First-principles data

[PET-OMat-S (machine-learned potential)] TaNbC (space group P3m1), neutral Nb-on-Ta antisite, 27-atom cell, from the pure elements: defect formation enthalpy ΔHf = 0.21 eV